DFT results

| Crystal | Symmetry | Method | Remark | Result |
|---|---|---|---|---|
| Sc4Se5S | Pm | DFT (r2SCAN) | - | hole effective mass mh* harmonically averaged over directions 0.597 mₑ; ω_max(Γ) of the simulation cell 335.6 cm⁻¹; Sc2Se3–Sc2S3 mixing energy (P21/m endmembers as reference) -0.556 meV/atom |
| BiP3O4F4 | P1 | rVV10 | doubtful | hole effective mass mh* harmonically averaged over directions 1.802 mₑ |
| Rb2YH5 | I4mm | DFT (r2SCAN) | doubtful: it relaxed to a cell whose proportions differ from the given one's by over 8% | hole effective mass mh* harmonically averaged over directions 5.755 mₑ |
| KLiSe | P-6m2 | DFT-PBEsol | - | hole effective mass mh* harmonically averaged over directions 0.940 mₑ; shear modulus (VRH average) 15.87 GPa; VRH-averaged elastic modulus E 39.13 GPa; elastic stiffness c11 58.46 GPa; elastic stiffness c12 18.76 GPa |
| BeZnCdTe3 | Cc | DFT (LDA) | - | hole effective mass mh* harmonically averaged over directions 0.276 mₑ |
| K2CuAuO4 | Amm2 | DFT (r2SCAN) | doubtful | hole effective mass mh* harmonically averaged over directions 2.365 mₑ |
| NaLaSnO4 | P4/nmm | r²SCAN+D3(BJ) | - | hole effective mass mh* harmonically averaged over directions 4.214 mₑ |
| InB5P6 | R3 | DFT (LDA) | - | hole effective mass mh* harmonically averaged over directions 0.365 mₑ |
| MgZn5SSe5 | Cm | DFT-PBEsol | - | hole effective mass mh* harmonically averaged over directions 0.414 mₑ |
| BaSbO3 | C2/m | HLE17 | doubtful | hole effective mass mh* harmonically averaged over directions 0.731 mₑ |
| KNaCdSnS4 | I-4 | DFT (r2SCAN) | - | hole effective mass mh* harmonically averaged over directions 0.950 mₑ |
| Ag2InGaO4 | P-3m1 | mTASK | doubtful | hole effective mass mh* harmonically averaged over directions 1.159 mₑ |
| InAl3Sb2As2 | Cm | DFT (r2SCAN) | - | hole effective mass mh* harmonically averaged over directions 0.186 mₑ |
| InPS2Se2 | P1 | DFT (LDA) | doubtful | hole effective mass mh* harmonically averaged over directions 0.716 mₑ |
| CuAgHgSiTe4 | I-4 | mBJ | - | hole effective mass mh* harmonically averaged over directions 0.221 mₑ |
| AlB7P8 | P3m1 | SCAN | - | hole effective mass mh* harmonically averaged over directions 0.358 mₑ |